Computed values

CuAgAl2S3Te (space group Cm, #8) by SCAN0 (remark: doubtful: it includes the strain energy of another functional's geometry) => configurational energy relative to the ordered P1 structure containing 67% unlike pairs 20.77 meV per atom
HfZr2S5Te (space group P1, #1), P1 ordered phase, 56% dissimilar pairs by PET-OMat-S+D3(BJ) (machine-learned potential) => configurational energy relative to the ordered P1 structure containing 67% unlike pairs 0.031 meV per atom
Ag2CdGeTe3S (space group P1), P1 order with 50% unlike pairs by hybrid DFT (HSE06) => configurational energy relative to the ordered P1 structure containing 67% unlike pairs 11.67 meV per atom